Simulation summary

Formula	Case	Functional	Remark	¹⁷O quadrupole coupling constant (C_Q) [MHz]	Asymmetry parameter η of the electric field gradient tensor
amorphous InGaZnO4 (a-InGaZnO4)	O atom (bonded to 1 In, 1 Ga and 1 Zn; 2.93 Å from the defect) at interstitial H (charge -1; as H on metal; nearest metals In at 1.9 Å, In at 2.0 Å, Zn at 3.3 Å, Zn at 3.3 Å and Ga at 3.3 Å)	r2SCAN	such values missed their lab check; a learned potential made the glass; usually not the lowest form at this charge	5.26	0.50